Simulation summary

A neutral Zn vacancy (site 2 of 5) in MgCd2Zn5O8 (Pm) (32-atom cell) was studied in HSE, where its computed largest eigenvalue gap in the neighborhood of the Fermi level equals 1.370 eV, its computed HOMO-LUMO energy gap ΔEHL equals 0.236 eV, its total spin moment per cell equals 2 μ_B and its largest local spin magnetic moment μ_spin equals 0.460 μ_B.
Within LDA, Ni2HfSi2 (P4/nmm) is found to have an electronic DOS in a window of about ±0.2 eV centered on the Fermi energy of 0.438 states/eV per atom.
the Co5Se8 (001) surface (F-43m) (9.7 Å thin film) was studied in SevenNet-l3i5 (machine-learned potential), where its specific surface energy equals 0.30 J/m2.
Within HSE, the (10-10) surface of AgCrTe2 (R-3m) (3.4 Å film) is found to have a net magnetization of 0.75 μB/atom.